Calculated properties

| Formula | Space group | Case | Theory | Result |
|---|---|---|---|---|
| FeMnNbSc | P4_2/mmc, No. 131 | - | AM05 | volume 14.1 Å³ per atom |
| Ru4PtNi | Cm | Cm order with 50% unlike pairs | DFT (PBEsol) | density of states within about 0.4 eV of the Fermi level 1.171 states/eV per atom; shear modulus (Hill average) 137.6 GPa; Young's modulus (Hill average) 360.4 GPa; energy relative to the Amm2 order 1.958 meV/atom; Poisson's ratio (Hill average) 0.310; longitudinal speed of sound in a polycrystal 6.016 km/s |
| ordered In0.8Al0.2As0.6Sb0.4 | Imm2, No. 44 | - | r²SCAN50 | calculated smallest direct gap 2.660 eV |
| As2CoO6 | P-31m, No. 162 | - | DFT (r2SCAN) | shear modulus (Hill average) 85.72 GPa; Young's modulus (Hill average) 220.8 GPa; elastic constant C11 393.5 GPa; elastic constant C12 175.1 GPa; elastic constant C13 78.98 GPa; elastic constant C33 216.3 GPa |